| crystal | symmetry | system | method | remark | result | expt. |
|---|---|---|---|---|---|---|
| WS2 | P63/mmc | +1.6% equibiaxial strain in (0001) | PBE+D3(BJ) | - | lowest optical phonon at the zone centre (negative if imaginary) 29.24 cm⁻¹; mean electronic relative permittivity 11.80 | unstrained WS2 (3R, R3m): electronic permittivity 6.8 (along c, 77 K, derived from reflectance at 0.83 um, liquid-nitrogen temperature) |
| FeCo2 | P-3m1 | - | rVV10 | - | net magnetic moment 1.91 μB per atom | - |
| AuTlAsCl | P3m1 | under 3 GPa pressure | optB88-vdW | - | computed band gap 0.00 eV | - |
| ordered MoSe1.5Te0.5 | P-3m1 | - | PBE+D3(BJ) | - | energy relative to the P3m1 order with 6% unlike pairs 1.081 meV/atom | - |
| Co3NiSi8 | R-3m | +2% biaxial strain in the (0001) plane | GFN1-xTB (tight binding) | - | energy relative to the unstrained cell 7.583 meV/atom; mean in-plane stress, positive in tension 4.228 GPa | - |
| Bi2Ru2O7 pyrochlore | - | -1% equibiaxial strain in (001) | PET-OMat-S+D3(BJ) (machine-learned potential) | - | volume 12.4 Å³ per atom | - |
| ordered PbS0.2Se0.8 | Immm | - | r2SCAN | doubtful | mean electron effective mass 0.16 electron masses | - |
| VS2 | Pbcn | - | LDA | doubtful: it includes the strain energy of another functional's geometry | formation energy -1.02 eV per atom | - |
| NiRu | P4/mmm | - | revPBE | - | density of states within about 0.2 eV of the Fermi level 1.428 states/eV per atom; mean Fermi velocity 3.625 10⁵ m/s | - |
| W3ZrSi5 | Cm | - | SevenNet-l3i5 (machine-learned potential) | - | shear modulus (Hill average) 57.98 GPa; Young's modulus (Hill average) 157.3 GPa; Poisson's ratio (Hill average) 0.357; longitudinal speed of sound in a polycrystal 5.216 km/s; transverse speed of sound in a polycrystal 2.460 km/s; elastic Debye temperature 333.6 K | - |
| ordered Sn0.25Ge0.75Te | Cmmm | - | r2SCAN | doubtful: it includes the strain energy of another functional's geometry | formation energy -0.06 eV per atom | - |
| ordered Sn0.5Si0.5Se2 | Fmm2 | - | MACE-MPA-0 (machine-learned potential) | - | bulk modulus 15 GPa | - |